Calculations on Pnma Ba3GeO(010) covered by P-62m Pd2Ge(10-10) with r2SCAN+rVV10 with HSE06 band edges (remark: this method failed a lab check: a barrier's change between two metals on one substrate) yield an electron barrier of 0.723 eV and a hole barrier of -0.142 eV.
With r2SCAN+rVV10 with HSE06 band edges, we obtain for P2/c YTaO4(001) on R-3m CaCN2(01-12) a valence offset (film less substrate) of -2.45 eV and a conduction offset (film less substrate) of -1.68 eV.
With r2SCAN+rVV10 with HSE06 band edges, we obtain for a Pnma NaMgF3(010)/Cmce P(010) stack a valence offset (film less substrate) of -5.08 eV and a conduction offset (film less substrate) of 4.13 eV.
With r2SCAN+rVV10 with HSE06 band edges, we obtain for Rh(001)/CaCO3(10−14) (calcite structure) an electron barrier of 4.22 eV.